1. Mg$_{2}$CdZnTe$_{4}$ (space group I$\bar{4}$2m), biaxially strained by -1% in the (001) plane: PBEsol effective mass of electrons 0.12 m_0
2. ScGe$_{3}$O$_{6}$H$_{3}$ (space group R3m): WC effective mass of electrons 0.86 m_0
3. Mg$_{2}$AlNbO$_{6}$ (space group Fm$\bar{3}$m): BEEF-vdW effective mass of electrons 0.32 m_0
4. BiSbOSe2 (space group Cmc21): WC effective mass of electrons 0.39 m_0
5. YTaO4 (space group Cmc21): r2SCAN (remark: doubtful) effective mass of electrons 1.59 m_0
6. Cs$_{2}$ScI$_{5}$ (space group P4/mmm), uniaxial strain ε = +0.75% along [001]: r2SCAN (remark: doubtful) effective mass of electrons 2.68 m_0
7. C$_{18}$H$_{16}$N$_{4}$O$_{2}$ (space group P$\bar{1}$), at 2 GPa: rVV10 (remark: doubtful) effective mass of electrons 5.97 m_0
8. SrSnTi$_{2}$O$_{6}$ (space group R3): LDA+U (remark: doubtful) effective mass of electrons 3.40 m_0
9. K2CdCl4 (space group C2/m): r2SCAN effective mass of electrons 0.46 m_0
10. C$_{2}$H$_{6}$Hg (space group P2$_{1}$/c), at 1 GPa: HLE17 effective mass of electrons 0.84 m_0
11. Be$_{4}$FeSn (space group F$\bar{4}$3m): r2SCAN effective mass of electrons 0.18 m_0
12. ScHfNO2 (space group I212121): mBJ effective mass of electrons 0.86 m_0
13. Pb$_{2}$ScBiO$_{6}$ (space group R$\bar{3}$), under uniaxial strain of +1.5% in the [0001] direction, other dimensions fixed: mBJ effective mass of electrons 0.56 m_0
14. SiCl$_{2}$F$_{3}$I (space group Cmce), at 0.5 GPa: HSE06+D3(BJ) effective mass of electrons 1.39 m_0
15. KAlSTe (space group I2$_{1}$2$_{1}$2$_{1}$): PBEsol effective mass of electrons 0.28 m_0
16. NaInHfF6 (space group P312): HSE06 effective mass of electrons 0.73 m_0
17. Tl$_{2}$HCl (space group P4/mmm): rVV10 effective mass of electrons 0.37 m_0
18. C10H6O6 (space group C2/c): SOGGA11 effective mass of electrons 4.26 m_0
19. FrLiHgS$_{2}$ (space group I$\bar{4}$m2): PBEsol effective mass of electrons 0.16 m_0
20. KFeHf$_{2}$O$_{6}$ (space group Amm2): r2SCAN+rVV10 (remark: not the ground state; doubtful) effective mass of electrons 5.05 m_0
21. Ba$_{4}$Zr$_{3}$TiO$_{12}$ (space group P4/mmm), at 2 GPa: r2SCAN+rVV10 effective mass of electrons 0.77 m_0
22. CaPb$_{2}$O$_{5}$ (space group P$\bar{1}$): MGGAC effective mass of electrons 0.31 m_0
23. ZrS3 (space group Cmcm), at 1.5 GPa: rMS-RPBEl effective mass of electrons 0.74 m_0
24. PbGe$_{7}$SeTe$_{7}$ (space group Cm), uniaxial strain ε = -3% along [100]: r2SCAN (remark: doubtful: the cell's symmetry or starting geometry may have kept it from a lower structure) effective mass of electrons 0.23 m_0